Calculations on 18R-ZnS (R3m, rhombohedral) (+0.5% equibiaxial strain in (0001)) with Stillinger-Weber (force field) yield an E_strained − E_unstrained of 0.295 meV per atom and a mean in-plane stress σ∥ (positive = tensile) of 0.476 GPa.

With PBE, we obtain for ordered SrHf0.5Ti0.5O3 (P4/mmm, tetragonal) (-2.4% equibiaxial strain in (001)) an E_strained − E_unstrained of 19.32 meV per atom and a mean in-plane stress σ∥ (positive = tensile) of -10.25 GPa.